First-principles data

As1 Ga1, complex of substitutional Sn on the Ga site and a vacancy on the Ga sublattice, charge 0, spin 1, about Cs symmetry, nucleus: As with 3 Ga at 2.44 to 2.46 Å, with the most spin
functional: PBEsol on HSE06 geometries
remark: probably depends on the cell's size; the isotropic part lacks core polarization; in a test radical the isotropic part was over 25% off the all-electron value
⁷⁵As isotropic hyperfine coupling constant a_iso: 119 MHz
⁷⁵As anisotropic hyperfine constant b (A∥ = a + 2b): 39.5 MHz